First-principles data

InAl3P2Sb2 [P3m1, trigonal], (11-20) surface plane, 4.2 Å film
functional: HSE06
CBM depth below vacuum: 3.5 eV

RhNbO4 [I4_1md, tetragonal], (100) surface plane, 10.1 Å film
functional: HSE06
CBM depth below vacuum: 6.0 eV

Sr2MnO3F [P4/nmm, tetragonal], (100) surface plane, 7.6 Å film
functional: HSE12s
remark: not the ground state
CBM depth below vacuum: 2.8 eV

RbNa2TaSe4 [I-42m], (100) surface, 7.5 Å film
functional: PBEsol
CBM depth below vacuum: 3.6 eV

Rb2NbO3F, (100) film, about 10 Å thick
functional: HSEsol
CBM depth below vacuum: 2.9 eV

Rb2ZrBr6, (111) film, about 12 Å thick (on the ordered crystal's own axes), with K for the outermost Rb
functional: PBEsol+SOC
CBM depth below vacuum: 3.7 eV

CsAgTeS3 [P2_1/c, monoclinic], (001) surface plane, 8.2 Å film
functional: HSE06
CBM depth below vacuum: 2.5 eV

Li2BaSiTe4 [I-42m, tetragonal], (100) surface plane, 11.2 Å film
functional: HSEsol
CBM depth below vacuum: 4.0 eV

Ag2AlF5, (010) film, about 14 Å thick (on the ordered crystal's own axes), with H for the outermost F
functional: PBEsol+D3
CBM depth below vacuum: 4.6 eV

ZrSn2S2Se4, sheet
functional: MS2
remark: doubtful
CBM depth below vacuum: 5.6 eV

Mg2Cd3STe4 [R3m, rhombohedral], (11-20) surface plane, 8.9 Å film
functional: HISS
CBM depth below vacuum: 3.4 eV

InTaO4 [Cmmm, orthorhombic], (100) surface plane, 6.8 Å film
functional: r2SCAN
CBM depth below vacuum: 5.7 eV